{"compound": "hydroxylated α-cristobalite SiO2(101) (single silanols, 4.9 OH/nm²)", "system": "surface O atom (bonded to Si, and to Hf of the adsorbate; 0.4 Å below the adsorbate-free surface's top heavy atom) beside the adsorbed product of the step O-Hf(C5H5)(NMe2)(OH)* + H2O → O-Hf(C5H5)(OH)2* + HNMe2 (earlier: HfCp(NMe2)3 binds at O-H and loses NMe2 as HNMe2, then H2O replaces the grafted group's NMe2 with OH, releasing HNMe2), adsorption density 0.61 nm⁻²", "method": "HSE06 ΔSCF on r2SCAN+rVV10 geometries", "remark": "its lab check passed, but had no case like this; the product may have lower forms", "core-level O 1s binding energy (from the vacuum level of the adsorbate-free surface, calibrated to one measured line) [eV]": 536.84, "core-level O 1s binding-energy shift (relative to the substrate's own line) [eV]": -1.12}